| compound | case | theory | Cl-In distance at the transition state (a bond that the reaction forms) [Å] | H-In distance at the transition state (a bond that the reaction forms) [Å] | Cl-H distance at the transition state (a bond that the reaction breaks) [Å] | lower bound on the transition state's imaginary frequency [cm-1] |
|---|---|---|---|---|---|---|
| clean InN(0001)-2×2 with In adatoms | reaction HCl(g) → Cl* + H* (dissociative adsorption; Cl goes to the In adatom and H to the In rest atom) at an adatom and the nearest rest atom (bare In and bare In), 1.30 nm² cell | r²SCAN+rVV10 | 2.86 | 2.41 | 1.43 | 148 |